Computed values

At the r2SCAN level, AgCu2La8 [C2/m] shows a mean distance from the Cu site to its 7 nearest neighbours of 3.122 Å.